Computed values

When orthorhombic BiIn2LiSSe in No. 44 is calculated with BEEF-vdW (remark: doubtful: it includes the strain energy of another functional's geometry), the mixing energy relative to LiIn2BiSe2 and LiIn2BiS2 in the I-4m2 structure is 1.934 meV atom⁻¹.